Crystal  Symmetry  Method  Remark  ΔEf [eV atom⁻¹]  expt.
V4WCr  P4/mmm, tetragonal  SevenNet-l3i5 (machine-learned potential)  -  -0.13  -
InGaPAs  P2221, orthorhombic  vdW-DF3-opt2  -  -0.24  -
YZn2Ga2  I4/mmm, tetragonal  SevenNet-l3i5 (machine-learned potential)  -  -0.44  -
GaN (gallium(III) nitride)  P42/mnm, tetragonal  MACE-MPA-0 (machine-learned potential)  -  -0.48  GaN (P63mc): formation enthalpy = -160 kJ/mol
Sc2In2N  R-3m, rhombohedral  DFT-PBEsol  -  -1.01  -
Sc2CdSe4  Fd-3m  DFT (LDA)  -  -1.38  -
Ir5ZnAl4  P4/mmm, tetragonal  DFT (LDA)  doubtful: it includes the strain energy of another functional's geometry  -0.83  -
LiICl2  P63/mmc, hexagonal  PBEsol+D4  -  -1.16  -
Ba3HfSn2O9  P-3m1, trigonal  mBEEF  -  -2.88  -
NaLi3Zr2Se6  C2, monoclinic  LAK  doubtful: it includes the strain energy of another functional's geometry  -1.47  -
Ni2SeO  Fmmm  DFT-r2SCAN  -  -0.35  -
YHfZn2  P4/mmm  SevenNet-0 (machine-learned potential)  -  -0.24  -
Ca3AgGa2  P4/mmm, tetragonal  GAM  -  -0.26  -
Cd2ZnS2Te  P3m1  DFT-r2SCAN  -  -0.66  -
Rh2CdIn3  Fmmm  DFT-r2SCAN  -  -0.41  -
Al3P2As  Pmm2, orthorhombic  AM05  doubtful: it includes the strain energy of another functional's geometry  -0.48  -
Ba2SrCa7Zn2  I4mm, tetragonal  DFT-r2SCAN  -  -0.04  -
Sr2Ir2Zn3Cd  Pm, monoclinic  DFT-PBEsol  -  -0.17  -
SiGe  P-3m1  LAK  -  0.05  -
Li2ZnSnSe2Te2  C2  DFT-HSE06  -  -0.79  -
Ca5AsP7  Cm, monoclinic  DFT-PBEsol  -  -0.93  -
Sb3AsS2Se4  Cm, monoclinic  DFT (LDA)  -  -0.24  -
Ti2Re  P-3m1, trigonal  PET-OMAD-S (machine-learned potential)  -  -0.30  -
LuZr2N3  I4/mmm, tetragonal  DFT-PBEsol  -  -1.95  -